First-principles data

At the MS1 level, Sr3Pd2As3 (space group Cmcm) (remark: doubtful: it includes the strain energy of another functional's geometry) shows a formation energy of -1.02 eV per atom.
At the PET-OMat-S (machine-learned potential) level, the (010) surface of Sr-Rh-Ga compound SrRh2Ga2 (space group Fddd) (5.2 Å thin film) shows a surface energy of 1.09 J/m².
According to WC, an Al dopant on a Ga site (next to 3 As and 1 P) in Ga7P4As3 (space group Imm2) (substituted fraction x = 1/14) (remark: doubtful: it includes the strain energy of another functional's geometry) has a substitution energy of -0.31 eV.
At the DFT-LDA level, a nanosheet of TaS5 (tantalum sulfide) (space group P21/m) (2L) shows a density of states within about 0.2 eV of the Fermi level of 0.268 states/eV per atom.
According to OFR2, the Hf-Ta-Ag compound HfTaAg (space group P4/nmm) has a density of states within about 0.2 eV of the Fermi level of 0.842 states/eV per atom.
At the SG4 level, the (100) surface of AuSn5Sb4 (gold tin antimonide) (space group I4/mmm) (8.5 Å thin film) (remark: doubtful) shows a density of states within about 0.2 eV of the Fermi level of 0.454 states/eV per atom.
According to r2SCAN+SOC, the (010) surface of Ti4TaRu (space group C2/m) (11.1 Å film) has a density of states within about 0.2 eV of the Fermi level of 1.171 states/eV per atom.
According to optB88-vdW, TiAl3-type Pt3V has a density of states within about 0.4 eV of the Fermi level of 0.915 states/eV per atom, a spin polarisation near the Fermi level of 23.26 % and a largest spin moment on one atom of 0.653 μB. As measured, Pt3V (phase not stated) has an ordered moment of 1 μB (for V, 1.7 K, atomically ordered).
According to r2SCAN meta-GGA, a (110)-oriented film of Nb-Pd compound NbPd2 (approx. thickness 9 Å, Ti instead of the outermost Nb) has a work function of 4.49 eV.
According to HISS, the (010) surface of Ca3Ga2Ge4 (calcium gallium germanide) (space group C2/m) (6.1 Å thin film) (remark: doubtful: it includes the strain energy of another functional's geometry) has a surface energy of 0.89 J/m².
At the PBEsol+DMFT level, Zr substituting for La in BaLa2MnS5 (space group I4/mcm) (1 in 8) (remark: not the ground state) shows a largest lasting moment of a d shell in the paramagnet of 4.559 μB and a largest instantaneous moment of a d shell of 4.609 μB.
At the GGA-PBEsol level, a Co dopant on a Ni site in Mn-Fe-Ni compound MnFeNi2 (space group P4/mmm) (substituted fraction x = 1/16) shows a lattice constant a of 3.499 Å, a lattice constant c of 3.525 Å, a mean distance from the doped site to its 12 nearest neighbours of 2.470 Å and a change in volume per atom of -0.240 %.
According to rev-vdW-DF2, a Br dopant on a Cl site in a sheet of Y2GeCl2 (substituted fraction x = 1/14) (remark: doubtful: it includes the strain energy of another functional's geometry) has a substitution energy of 0.35 eV.
At the HSE06 hybrid DFT level, InGa2Al2BAs6 (space group Cm) shows a formation energy of -0.33 eV per atom.
According to GGA-PBEsol, a (100)-oriented film of Sr-Sc-Hf-Pt compound SrScHfPt2 (approx. thickness 9 Å, Au instead of the outermost Pt) has a mean distance to the nearest neighbour of 2.767 Å, a height between the outermost atoms of 6.872 Å and a distance from a replaced site to the nearest atom of the rest of the film of 2.648 Å.
At the r2SCAN+SOC level, a Re dopant on a Si site in A15 trimolybdenum silicide (space group Pm-3n) (substituted fraction x = 1/8) shows a density of states within about 0.4 eV of the Fermi level of 0.569 states/eV per atom.